Formula & Symmetry & System & Functional & Remark & Result & experiment \\
\hline
cubic VIr7 & Fm-3m & - & r²SCAN & - & density of states within about 0.2 eV of the Fermi level 0.724 states/eV per atom & - \\
rhombohedral Sb2B3P4As & R3m & - & r2SCAN+D3(BJ) & - & density of states within about 0.2 eV of the Fermi level 0.258 states/eV per atom & - \\
tetragonal TaAl2 & P4/nmm & - & r²SCAN & - & density of states within about 0.2 eV of the Fermi level 0.735 states/eV per atom; Drude plasma energy (mean over directions) 4.969 eV; Drude plasma energy (in the basal plane) 5.393 eV; Drude plasma energy (along c) 3.989 eV; resistivity times mean free path, ρλ (mean over directions) 9.797 10⁻¹⁶ Ω m²; resistivity times mean free path, ρλ (in the basal plane) 8.283 10⁻¹⁶ Ω m² & - \\
orthorhombic MgAgAl & Cmcm & - & optB88-vdW & - & density of states within about 0.2 eV of the Fermi level 0.279 states/eV per atom & - \\
L12 FePd3 & - & - & MVS & - & density of states within about 0.2 eV of the Fermi level 0.516 states/eV per atom; spin polarisation near the Fermi level -46.21 %; largest spin moment on one atom 3.533 μB & ordered moment 2.73 μB (Cu3Au type, for Fe, 300 K, neutron diffraction and magnetization) \\
hexagonal VFeSb & P63/mmc & - & HSE06 & - & density of states within about 0.2 eV of the Fermi level 0.437 states/eV per atom & - \\
monoclinic Fe2Pt3Ni & C2/m & - & r2SCAN+rVV10 & - & density of states within about 0.2 eV of the Fermi level 0.564 states/eV per atom; spin polarisation near the Fermi level -54.22 %; largest spin moment on one atom 3.422 μB & - \\
cubic VFeCoGa & F-43m & -1.6% equibiaxial strain in (001) & SCAN & - & density of states within about 0.2 eV of the Fermi level 0.523 states/eV per atom; mean Fermi velocity 1.890 10⁵ m/s; spin polarisation near the Fermi level 86.47 %; largest spin moment on one atom 0.889 μB & - \\
HfTiGe2 & P2/m & - & optB88-vdW & - & density of states within about 0.2 eV of the Fermi level 0.462 states/eV per atom; mean Fermi velocity 3.640 10⁵ m/s & - \\
rhombohedral Hf2V3Co & R-3m & - & HSEsol+SOC & - & density of states within about 0.2 eV of the Fermi level 0.326 states/eV per atom & - \\
cubic ScRu2Ga & Fm-3m & lattice parameters set to ScCu2Ga values & r2SCAN+SOC & - & density of states within about 0.2 eV of the Fermi level 1.066 states/eV per atom; mean Fermi velocity 3.559 10⁵ m/s & - \\
BaPdCdGa & R3m & on the lattice of BaPdInGa & LDA & - & density of states within about 0.2 eV of the Fermi level 0.614 states/eV per atom; mean Fermi velocity 4.959 10⁵ m/s & - \\
tetragonal Ag4SnSb & P4/mmm & - & HSE06 & doubtful & density of states within about 0.2 eV of the Fermi level 0.351 states/eV per atom & - \\
tetragonal Ir2Au & I4/mmm & - & r²SCAN & - & density of states within about 0.2 eV of the Fermi level 0.986 states/eV per atom; mean Fermi velocity 3.851 10⁵ m/s; Drude plasma energy (mean over directions) 5.711 eV; Drude plasma energy (in the basal plane) 5.785 eV; Drude plasma energy (along c) 5.559 eV; resistivity times mean free path, ρλ (mean over directions) 7.579 10⁻¹⁶ Ω m² & - \\
tetragonal Ti2PdSb3 & P-4m2 & lattice parameters set to Hf2PdSb3 values & LDA & - & density of states within about 0.2 eV of the Fermi level 0.803 states/eV per atom & - \\
tetragonal ZrPtGe2 & P4/nmm & lattice parameters set to ZrCoGe2 values & r2SCAN+rVV10 & - & density of states within about 0.2 eV of the Fermi level 0.380 states/eV per atom & - \\